DFT results

SrYBO4 in P21/m
functional: DFT (r2SCAN)
electron mass (along c): 0.69 m_e
electron mass (along b): 0.86 m_e
electron mass (normal to the bc plane): 5.6 m_e

Tb2CoGe2 in C2/m
functional: DFT (r2SCAN)
net moment without 4f moments: 0.00 μB per formula unit

La2O2(CN2) in P6_3/mmc
functional: DFT (r2SCAN)
field gradient Vzz (La): 8.15 ×10²¹ V/m²
field gradient's asymmetry (La): 0.00
quadrupole coupling size (La): 40.6 MHz
highest NQR line (La): 8.70 MHz
field gradient Vzz (C): -4.06 ×10²¹ V/m²
field gradient's asymmetry (C): 0.00

La3Pt2Au3 in Cmcm
functional: DFT (r2SCAN)
volume: 24.2 Å³/atom

SrIr4P3 in P4/mmm
functional: DFT (r2SCAN)
elastic constant (C11): 313 GPa
elastic constant (C12): 173 GPa
elastic constant (C13): 75.4 GPa
elastic constant (C33): 145 GPa
elastic constant (C44): 32.1 GPa
elastic constant (C66): 172 GPa

ZrTeSe in P3m1
functional: r2SCAN+rVV10
colour CIELAB (L*): 70
colour CIELAB (a*): 7
colour CIELAB (b*): 25
colour CIELAB (C*): 26

BaAuGa2Ge in P4mm
functional: DFT (r2SCAN)
nearest neighbours (Au–Ga): 2.63 Å
nearest neighbours (Au–Ge): 2.63 Å
nearest neighbours (Ba–Ga): 3.47 Å

AgMg2SnSe4 in I-42m
functional: hybrid DFT (HSE06)
sizes of the largest moments within atomic spheres (Sn): 0.15 μB
sizes of the largest moments within atomic spheres (Se): 0.12 μB